DFT results

| Formula | Symmetry | System | Theory | Remark | Result |
|---|---|---|---|---|---|
| bare (-111) surface of the monoclinic polymorph of ZrO2 | - | ordered monolayer of the phosphonic acid C11H25O4P (R-PO(OH)2 → RPO3H* + H*, R = 11-hydroxyundecyl, H* on a surface anion), surface density 4.51 molecules per nm², 2 in each cell | BEEF-vdW on rev-vdW-DF2 geometries | this kind of calculation missed its lab check; such changes were mostly too negative; a proton has passed between the heads, so the equation gives their average form | work function change upon coating (vacuum level shift, no band bending) -0.70 eV |
| sapphire (alumina) | - | Zr replacing Al next to Ca replacing Al, charge +1, spin 1/2, about C1 symmetry, nucleus: Al with 6 O at 1.79 to 2.19 Å, 2.19 Å from the atom with the most spin | PBEsol on HSE06 geometries | the isotropic part lacks core polarization | ²⁷Al Fermi contact coupling A_iso -13.9 MHz; ²⁷Al anisotropic hyperfine constant b (A∥ = a + 2b) 0.06 MHz |
| (CH3)2NNH2* → CH3N(CH2)NH2* + H* on Mo(110) already carrying 10.7 × 10¹⁴ F adatoms/cm² | - | in-plane cell area 1.12 nm² | harmonic transition-state theory on r²SCAN+rVV10//rev-vdW-DF2 | the same calculation in rev-vdW-DF2 missed its lab check on clean surfaces' barriers; the layer rearranges into a higher form than its reference, and a lower one may exist; the layer has a lower arrangement that the search missed; the barrier may be too high, as the path starts above the reactants' lowest state; may be too fast, as any rise to the separated fragments isn't counted | decadic logarithm of the forward rate coefficient in s⁻¹ at 200 °C 6.4; decadic logarithm of the forward rate coefficient in s⁻¹ at 300 °C 7.5; decadic logarithm of the forward rate coefficient in s⁻¹ at 400 °C 8.4 |
| amorphous In-Ga-Zn oxide (In:Ga:Zn = 1:4:1) | - | O atom (bonded to 3 Ga; 2.53 Å from the defect) at an O vacancy holding two H (charge +2; as one H on metal and a hydroxyl; the missing O was bonded to 2 Ga and 1 Zn; nearest metals Ga at 1.9 Å, Ga at 2.2 Å, Zn at 2.6 Å, Ga at 3.0 Å and Ga at 3.6 Å) | r2SCAN meta-GGA | such values missed their lab check; a learned potential made the glass | electric quadrupole coupling constant C_Q of the O-17 nucleus 6.00 MHz; electric field gradient asymmetry parameter 0.17 |
| amorphous In-Zn oxide (In:Zn = 5:1) | - | O atom (bonded to 3 In; to 4 In without the defect; 2.87 Å from the defect) at interstitial H (charge -1; as a hydroxyl; nearest metals In at 2.6 Å, In at 2.6 Å, In at 2.7 Å, Zn at 2.9 Å and In at 2.9 Å) | r2SCAN meta-GGA | such values missed their lab check; a learned potential made the glass; it may ionize in a larger cell; metals trap two of the electrons, and in HSE06 such forms are almost never as stable as charge +1; includes a lasting rearrangement of the glass | electric quadrupole coupling constant C_Q of the O-17 nucleus 4.62 MHz; electric field gradient asymmetry parameter 0.14 |
| low-cristobalite SiO2 (101) facet terminated by single silanols at 4.9/nm² | - | reacted Sr(C5Me5)2 (split into C10H15Sr (on O) and C10H16 (with H from the slab, with no bond to the surface)), θ = 0.61 nm⁻² | r²SCAN on r²SCAN+rVV10 geometries | other products may be lower | adsorbate-induced vacuum level shift relative to the adsorbate-free surface -0.25 eV |
| adsorbate-free hexagonal La2O3(0001) | - | reacted SiMe3Cl (split into C3H9Si (on O) and Cl (on La)), θ = 0.83 nm⁻² | r²SCAN on r²SCAN+rVV10 geometries | other products may be lower | adsorbate-induced vacuum level shift relative to the adsorbate-free surface 0.10 eV |
| Sn at the coincidence interface of Ir(111) with N-terminated TiN(111) | - | most stable site, one solute atom per 1.02 nm², matched at 16:13 surface cells, rotated by 13.9°, TiN strained by 0.8% and 0.8% | r2SCAN meta-GGA | an idealized interface, with no sites tried inside the TiN | smallest Sn-N spacing around the Sn solute 2.10 angstrom; smallest Sn-Ir spacing around the Sn solute 2.55 angstrom; Bader charge on the Sn solute atom 1.27 e; V_Voronoi of the Sn solute 18.1 Å³ |
| bare Cu(100) | - | O atom (bonded to H and C) of intact adsorbed HCOOH, coverage 0.99 per nm² | r²SCAN on r²SCAN+rVV10 geometries | - | O Bader charge (ground state) -1.22 e; Bader atomic charge q(O) in the core-hole final state, hole charge counted -0.82 e; Bader electrons gained by the adsorbate upon core-hole creation (overestimates the charge transfer) 0.70 |
| amorphous 5:1:3 indium-gallium-zinc oxide | - | Zn atom (bonded to 4 O; 3.82 Å from the defect) at an O vacancy (charge +2; the missing O was bonded to 3 In and 1 Zn; nearest metals Zn at 2.2 Å, In at 2.4 Å, In at 2.5 Å, In at 2.6 Å and In at 3.0 Å) | LAK on r²SCAN geometries | such values missed their lab check; a learned potential made the glass | ⁶⁷Zn quadrupole coupling C_Q (eQV_zz/h) -20.3 MHz |
| the gas-phase reaction RuH2(PF3)4 → RuH(PF3)4 + H | - | - | PBE0-D3(BJ) | not checked against measurements | reaction entropy at 298 K and 1 bar 122 J/(mol K) |
| clean AlN(10-10) | - | C atom (in C2H6N; bonded to 3 H and N; C-N 1.45 Å; one of 2 alike) of reacted Sn(NMe2)4 (split into C4H12N2Sn (on Al and N), C2H6N (on Al and N) and C2H6N (on Al)), θ = 0.59 nm⁻² | HSE06 ΔSCF on r²SCAN+rVV10 geometries | not checked against measurements; other products may be lower | C 1s core-electron binding energy shift (ΔCEBE) relative to C attached to 3 H and one N in gaseous Sn(N(CH3)2)4 -0.39 eV |
| F-decorated V_S near the interface between amorphous HfO2 and monolayer WS2 | - | 1.5 Å from interface 1 in monolayer WS2 | r²SCAN+rVV10 | one site in one model; not checked against measurements | energy required to remove the F atom to a free neutral atom at fixed defect charge 0 4.27 eV; energy required to remove the F atom to a free neutral atom at fixed defect charge -1 4.05 eV; atomic F binding energy (positive if bound), EF at the VBM of single-layer WS2 5.33 eV; Eb (>0 bound, free F atom reference) at midgap EF in ML WS2 4.48 eV |
| amorphous indium gallium oxide with an atomic In:Ga ratio of 1:2 | - | O atom (bonded to 2 In and 1 Ga; 3.83 Å from the defect) at an O vacancy (charge +2; the missing O was bonded to 1 In and 2 Ga; nearest metals Ga at 2.0 Å, Ga at 2.3 Å, In at 2.5 Å, Ga at 2.9 Å and Ga at 3.1 Å) | HSE06 on r²SCAN geometries | such values missed their lab check; a learned potential made the glass | electric quadrupole coupling constant C_Q of the O-17 nucleus 4.76 MHz |
| amorphous In-Ga-Zn oxide (In:Ga:Zn = 1:3:2) | - | O atom (bonded to 1 In and 3 Zn; to 1 In and 2 Zn without the defect; 2.93 Å from the defect) at interstitial H (charge -1; as a hydroxyl; nearest metals Ga at 2.3 Å, Zn at 2.5 Å, Zn at 3.0 Å, In at 3.2 Å and Zn at 3.4 Å) | r2SCAN meta-GGA | not checked against measurements; a learned potential made the glass; metals trap two of the electrons, and in HSE06 such forms are almost never as stable as charge +1; without the cell's charged background, about 0.2 eV higher per unit of positive charge; with the core hole its sign may differ | initial-state contribution to the O 1s binding energy shift from the average over O atoms in the defect-free film 0.34 eV; initial-state contribution to the O 1s binding energy shift, referenced to the same atom with no defect present 0.26 eV |
| polar Pca2_1 Hf0.5Zr0.5O2(001) slab between the (110) faces of two molybdenum electrodes shorted together | - | 8 cation planes thick, ordered alloy, bcc Mo strained to fit the film, abrupt single-domain model, polarization counted from cubic fluorite, with 1 O added for each outermost cation at its top interface, polarized toward the top interface | r²SCAN+rVV10 | not checked against measurements | out-of-plane electric field E_film (negative if opposed to the polarization P) 0.0 MV/cm |
| oxygen vacancy with an added hydrogen atom near the interface of amorphous Al2O3 deposited on β-Ga2O3(-201) | - | 3.1 Å into the a-Al2O3 from interface 1 | HISS | one site in one model; a lower structure may be missing; the passivant doesn't stay bonded at the defect; includes a wider rearrangement of the stack; its depth differs with its charge; not checked against measurements | binding energy (positive if bound) relative to a free H atom (Fermi level at the VBM of β-Ga2O3) 5.97 eV; binding energy (positive if bound) relative to a free H atom (Fermi level at mid-gap of β-Ga2O3) 3.29 eV |
| outward diffusion of N at the stepped Rh(211) surface | - | the most weakly bound atom of an adsorbed layer of 9.9 N atoms/nm² (7 per cell), with the others left on the surface, from its most stable site 2.15 to 4.3 Å deep to that up to 2.15 Å deep | r²SCAN+rVV10 on rescaled rev-vdW-DF2 geometries | not checked against measurements; the slab may have a lower magnetic state; metastable, as a structure with another adatom moved lies lower; a whole plane shifted sideways, so it may depend on the slab's size | energy barrier for the entire pathway, neglecting zero-point vibrational energy 0.96 eV |
| tungstenite (tungsten disulfide) | P63/mmc | W vacancy next to Nb replacing W, 2H polytype, at the measured lattice, charge -1, atom: Nb with 6 S at 2.40 to 2.47 Å and 1 W at 3.04 Å, part of the defect | r²SCAN ΔSCF | such values missed their lab check, which had only other elements | Nb 3d core-level binding energy shift relative to substitutional Nb on the W site in charge state -1 0.37 eV; initial-state term of ΔEB(Nb 3d) (reference: Nb on the W site, defect charge -1) 0.37 eV; final-state component of the Nb 3d CLS (vs. Nb_W with q = -1) 0.00 eV |
| amorphous In-Ga-Zn oxide (In:Ga:Zn = 4:1:1) | - | 11 O atoms (those within 4 Å of the defect) at interstitial H (charge -1; as H on metal; nearest metals In at 1.9 Å, In at 2.0 Å, In at 2.7 Å, In at 2.9 Å and In at 3.5 Å) | r2SCAN meta-GGA | not checked against measurements; a learned potential made the glass; usually not the lowest form at this charge; without the cell's charged background, about 0.2 eV higher per unit of positive charge | initial-state contribution to the mean oxygen 1s binding-energy shift from the same atoms in the absence of the defect -0.11 eV |
| 5-monolayer-thick MoS2 film stacked AbA/BcB/AbA/BcB/AbA | - | sites labeled bottom to top, uppercase for anions and lowercase for cations | rev-vdW-DF2 | not checked against measurements; this method probably binds layers somewhat too strongly | interlayer binding energy per interface 22.66 meV/Å^2 |
| Si(100)-(2×1) slab with one OH at the same end of every dimer in a row and one H at the opposite end | - | surface Si atom (bonded to H and 2 Si, and to Br of the adsorbate; 1.6 Å below the adsorbate-free surface's top heavy atom) beside reacted Br2 (split into 2 × Br (on Si)), θ = 0.85 nm⁻² | r²SCAN+rVV10 | the surface is metastable, as it has a lower form; other products may be lower | internuclear distance of the silicon-hydrogen bond 1.49 angstrom; Si-Si bond distance 2.35 angstrom; Si–Br bond length to the adsorbate 2.27 angstrom |
| Al3Ti (titanium trialuminide) | I4/mmm | unsupported Ø 0.86 nm nanowire with [110] axial orientation, made, D0_22, 20-atom repeat unit (Al15Ti5), T = 300 K, axial transport | RPBE on rescaled r²SCAN geometries | not checked against measurements | ballistic conductance 3.61 G₀; area-specific ballistic conductance G_bal/A 0.471 ×10¹⁵ S/m²; ballistic conductance per unit area normalised by its bulk value 0.984; bulk-normalized conductivity (CRTA, same τ as bulk) 0.439; ratio of majority-spin to total ballistic conductance 52 % |
| Rh2Si | Pnma | Co2Si-type phase, lattice parameters b < a < c, shear deformation in the (010)[100] system with relaxation of the other stresses | DFT (PBEsol) | the same calculation in r2SCAN missed its lab check | ideal shear strength τ_max (first peak of true stress vs. strain) 13.5 GPa |